DFT results

formula & symmetry & system & theory & remark & result \\
\hline
AgHfO(PO$_{4}$) & C2/c, monoclinic & T = 300 K & DFT-r2SCAN & - & κ$_{lat}$ (b axis) 1.3 W/(m·K) \\
TiNBr on Bi2Te2Se & - & - & r²SCAN+rVV10 with HSE06 band edges & unreliable, as it has next to no gap & CBO (top layer relative to the bottom layer) -0.243 eV \\
Co2VGa & P4/mmm & - & r²SCAN + SOC & - & Co orbital moment for magnetization along the a axis 0.029 Bohr magnetons \\
LaCo$_{2}$Al & P6$_{3}$/mmc, hexagonal & - & r²SCAN + SOC & - & magnetocrystalline anisotropy constant -1.30 MJ/m³; magnetocrystalline energy -0.32 meV per magnetic atom \\
CrCo2 & Cmcm & - & DFT-r2SCAN & - & paramagnetic Curie–Weiss temperature -436 K \\
Ag$_{3}$ZrCl$_{2}$F$_{6}$ & C2/m, monoclinic & - & DFT-r2SCAN & - & magnetic ordering (Curie) temperature 21 K; magnetic transition temperature (MFA) 34 K; paramagnetic Curie–Weiss temperature 34 K; total magnon bandwidth W$_{mag}$ 49 meV \\
Zn2SiO4 & I-42d & holes & HSE06 + SOC & The holes are so heavy that they may hop rather than move in bands, which the calculation assumes & thermopower at 900 K for a doping level of 1e+18 cm⁻³ 891 μV/K; thermopower at 900 K for a doping level of 1e+19 cm⁻³ 693 μV/K; thermopower at 900 K for a doping level of 1e+20 cm⁻³ 494 μV/K; thermopower at 900 K for a doping level of 1e+21 cm⁻³ 296 μV/K \\
CsLiCuBr$_{4}$ & P$\bar{1}$, triclinic & - & r²SCAN+rVV10 & - & net magnetic moment μ 0.00 μB/atom \\
Zr$_{2}$Co$_{2}$Al & Cmmm, orthorhombic & - & r²SCAN + SOC & - & magnetocrystalline anisotropy constant 0.057 MJ/m³; magnetocrystalline energy 0.015 meV per magnetic atom \\
InMo$_{4}$S$_{8}$ & F$\bar{4}$3m, cubic & - & DFT-r2SCAN & - & V$_{zz}$ at the In nucleus 1.89 ×10²¹ V/m²; η$_{Q}$(In) 0.00; modulus of the indium nuclear quadrupole coupling e²Qq/h 35.2 MHz; In NQR frequency ν$_{NQR}$ (highest line) 5.87 MHz; V$_{zz}$ at the Mo nucleus 2.70 ×10²¹ V/m²; η$_{Q}$(Mo) 0.00 \\
Mn(SCN)2 & C2/m & - & r²SCAN + SOC & - & magnetocrystalline anisotropy constant 0.0046 MJ/m³; magnetocrystalline energy 0.0035 meV per magnetic atom \\
Ge3As2Te6 & R3m & electrons & HSE06 + SOC & - & thermopower at 600 K for a doping level of 1e+20 cm⁻³ 6 μV/K; thermopower at 600 K for a doping level of 1e+21 cm⁻³ -51 μV/K \\
Mg$_{8}$Ag$_{2}$Au & C2/m, monoclinic & - & DFT-r2SCAN & - & elastic stiffness C55 17.8 GPa; elastic stiffness C35 6.2 GPa \\
Y$_{2}$MnCo$_{2}$ & Immm, orthorhombic & - & r²SCAN + SOC & - & local orbital moment on Y for spin quantisation along the c axis -0.002 Bohr magnetons; local orbital moment on Mn for spin quantisation along the c axis 0.011 Bohr magnetons; Y orbital moment for magnetization along the a axis 0.004 Bohr magnetons; Mn orbital moment for magnetization along the a axis 0.005 Bohr magnetons \\
ferroelectric orthorhombic HfO$_{2}$(100)/orthorhombic CaSO$_{4}$(010) & - & - & r²SCAN+rVV10 & - & work of separation 0.84 J/m2; interface dipole Δ 0.68 eV \\
Co$_{2}$Pd$_{9}$Pt & P4/mmm, tetragonal & - & DFT-r2SCAN & - & V$_{zz}$ at the Pt nucleus -3.96 ×10²¹ V/m²; η$_{Q}$(Pt) 0.00 \\